First-principles data

a-HfO$_2$ (6.7 OH/nm²), intact adsorbed EtI, coverage 0.84 per nm²
functional: r²SCAN on r²SCAN+rVV10 geometries
remark: one small patch, and a learned potential made the glass
vacuum level (VL) shift due to the adsorbate, referenced to the adsorbate-free surface: -0.15 eV

Li$_2$MgIn in Fm$\bar{3}$m
functional: RPBE
remark: not checked against measurements
G/A (ballistic) across (001): 0.621 ×10¹⁵ S/m²
G/A (ballistic) across (110): 0.645 ×10¹⁵ S/m²
G/A (ballistic) across (111): 0.668 ×10¹⁵ S/m²
ballistic conductance per area, mean over all planes: 0.647 ×10¹⁵ S/m²

amorphous In-Ga-Zn oxide (In:Ga:Zn = 4:2:3), O atom (neighbours Ga at 1.92 Å (which has 3 O), Ga at 1.92 Å (4 O), Zn at 1.99 Å (4 O), In at 2.36 Å (6 O); 2.85 Å from the defect) at an O vacancy holding one H (charge -1; as H on metal; the missing O was bonded to 1 In, 1 Ga and 2 Zn; nearest metals Ga at 1.7 Å, Zn at 2.1 Å, In at 2.5 Å, Zn at 2.9 Å and Zn at 3.5 Å)
functional: HSE06 ΔSCF on r²SCAN geometries
remark: not checked against measurements; a learned potential made the glass; it may ionize in a larger cell; metals trap two of the electrons, and in HSE06 such forms are almost never as stable as charge +1; without the cell's charged background, about 0.2 eV higher per unit of positive charge
oxygen 1s core-level binding energy minus its mean value in the film without defects: 0.59 eV

amorphous Si3N4 with 4.3 NH2 and 4.3 NH per nm², etch step (*N)3Si(NH2) + HF(g) + NH3(g) → (*N)3SiF + NH3(g) + NH3(g) (HF replacing NH2, with NH3 as the proton's relay), at the Si that starts bonded to N at 1.72, N at 1.75, N at 1.77 and N at 1.77 Å, whose 1.72 Å bond breaks, 1.16 nm² cell
functional: HSE06-D3(BJ)//r²SCAN+rVV10
remark: not checked against measurements; a lower adsorbed state, with the proton already passed, may exist; a proton is already shared or passed in the adsorbed state; one patch of a glass that a learned potential made; one site of one small amorphous model; the surface is metastable, as it has a lower form
E$_{coads}$ (both molecules before reaction, negative when bound): -1.51 eV

diffusion of the Si vacancy along the coincidence interface of B20 CoSi(001) with Ru(0001), matched at 5:15 surface cells, rotated by 11.6°, Ru strained by 2.5% and -1.4%
functional: RPBE
remark: the same calculation in r2SCAN missed its lab check; an idealized interface; not relaxed in its magnetic state; the interface was relaxed in a higher electronic state
migration energy along [100]: 1.30 eV
migration energy along [010]: 1.30 eV
lowest-direction migration energy relative to bulk: 0.38 eV
migration barrier in the easiest direction minus the bulk's, plus the segregation energy: -0.32 eV

low-density a-InGaZnO$_4$ (ρ = 5.53 g/cm³), In atom (neighbours O at 2.06, 2.15, 2.20, 2.22, 2.23 and 2.23 Å; nearest metal Zn at 3.07 Å; 5.24 Å from the defect) at an O vacancy holding one H (charge 0; as H on metal; the missing O was bonded to 2 In and 1 Zn; nearest metals Zn at 1.9 Å, In at 2.2 Å, In at 2.2 Å, In at 3.2 Å and Zn at 3.2 Å)
functional: HSE06 on r²SCAN geometries
remark: not checked against measurements; a learned potential made the glass; it may ionize in a larger cell; this method's Ga and In couplings were 30 to 70% too small in two measured radicals; the isotropic part lacks core polarization; this form is never the stable one in HSE06
a$_{iso}$(¹¹⁵In): 52.1 MHz
¹¹⁵In hyperfine coupling tensor principal component (smallest in magnitude): 51.2 MHz
¹¹⁵In hyperfine coupling tensor principal component (intermediate in magnitude): 51.7 MHz
¹¹⁵In HFCC (largest-magnitude principal component): 53.4 MHz

amorphous SiO2 with 4.1 OH per nm², C atom (bonded to 3 H and C; one of 3 alike) of intact adsorbed AlEt3, coverage 0.69 per nm²
functional: PBEsol ΔSCF on r²SCAN+rVV10 geometries
remark: its lab check passed, but had no case like this; one small patch, and a learned potential made the glass; the surface is metastable, as it has a lower form; at best metastable, as a reacted form is lower
C 1s XPS peak position on a binding-energy scale zeroed at the adsorbate-free surface's vacuum level and calibrated with one measured line: 289.61 eV

gaseous W(OMe)3, name: trimethoxotungsten
functional: B2GP-PLYP-D3(BJ)//ωB97X-D3(BJ)
quartet–doublet electronic energy gap (E$_Q$ − E$_D$): 0.26 eV

gas-phase dissociative electron attachment e⁻ + SiF(OMe) → SiF + OCH3⁻
functional: r²SCAN-D4//ωB97X-D3(BJ)
remark: not checked against measurements
thermodynamic energy threshold E$_{thr}$ at 0 K: 3.35 eV

reaction Ru(CH3)Cp(CO)2* → Ru(CH3)Cp(CO)* + CO* on Ru(0001)
functional: optB88-vdW//rev-vdW-DF2
remark: the same calculation in rev-vdW-DF2 missed its lab check; the saddle has no imaginary mode on a rigid slab; it probably has a faster way to split
activation barrier relative to the adsorbed reactant: 0.07 eV
transition-state energy relative to the gas-phase reactant: -2.58 eV

gaseous Mg(NHMe)2, name: bis(methylamido)magnesium
functional: ωB97M-V//ωB97X-D3(BJ)
energy change of the cation on relaxation from the neutral geometry: -0.27 eV

clean Si(001)-2×1, reaction GeH3C4H9(g) → GeH2C4H9* + H* (dissociative adsorption) at the two atoms of one dimer (bare Si and bare Si), 2.36 nm² cell
functional: RPBE//r²SCAN+rVV10
remark: not checked against measurements
precursor-state adsorption energy before reaction (negative = bound): 0.00 eV
reaction energy from separated reactants to product: -1.62 eV